DFT results

crystal & space group & theory & remark & magnetic moment [μB/atom] \\
\hline
NaGaH$_4$ & No. 121 & r²SCAN & - & 0.00 \\
Lu$_2$Co$_5$B$_4$ & No. 69 & r²SCAN & the magnetic order is undecided & 0.02 \\